Computed values

AuZn5Ga2 [Cm] was studied in r2SCAN, where its color coordinate L* equals 87, its a* equals -1, its CIE 1976 b* coordinate equals -2 and its colour coordinate C* (CIELAB) equals 2.
Ba2MgB6O12 [R-3] was studied in r2SCAN, where its electron DOS effective mass equals 0.56 m0, its electron effective density of states (Nc) at room temperature equals 1.1e+19 per cm³, its CB1–CB2 separation equals 0.83 eV, its mh equals 3.2 m0, its hole DOS effective mass equals 10 m0 and its VB effective density of states at room temperature equals 7.9e+20 per cm³.
Cs2MnSnO4 [I-4] was studied in r2SCAN+U, where its net magnetic moment μ equals 0.00 μB per atom.
Within r2SCAN, Sr2Au3In4Ga [P-4m2] is found to have an occupation n_4s per Ga atom of 1.2, a normalized first moment of the occupied Ga 4s projected density of states about EF of -6.18 eV, an occupation n_4p per Ga atom of 2.3 and a normalized first moment of the occupied Ga 4p projected density of states about EF of -3.07 eV.
SrTiF6 (strontium hexafluorotitanate) [R-3] was studied in r2SCAN, where its compression modulus equals 3 GPa.
RbCuBeSe2 [Cmme] was studied in HSE06, where its theoretical smallest direct gap equals 2.97 eV and its theoretical SOC-corrected band gap equals 2.85 eV.
Within r2SCAN, Mn5Si [P4/mmm] is found to have a ΔHf of -0.08 eV/atom.
Within r2SCAN+U, Ag3NiF6 [P21/c] is found to have a ΔHf of -1.56 eV/atom.
C34H22N2S6 [P-1] was studied in r2SCAN+rVV10, where its distance to the convex hull equals 147 meV/atom, its cohesive energy per atom equals 5.33 eV/atom and its mass per unit volume equals 1.62 g/cc.
Cs3Ca2H7 [I4/mmm] was studied in r2SCAN, where its principal EFG component Vzz at the Ca site equals -0.49 ×10²¹ V/m², its Ca quadrupolar asymmetry parameter ηQ equals 0.00, its modulus of the calcium nuclear quadrupole coupling e²Qq/h equals 0.479 MHz and its highest Ca NQR frequency equals 0.103 MHz.
Ba2MnS4 [I4/mmm] was studied in r2SCAN+rVV10, where its color coordinate L* equals 59, its a* equals 1, its CIE 1976 b* coordinate equals -10 and its colour coordinate C* (CIELAB) equals 10.
Within r2SCAN, Y2TeO6 [P321] is found to have a hole effective mass mh* in the (001) plane of 8.8 m0 and a mh* along c of 5.5 m0.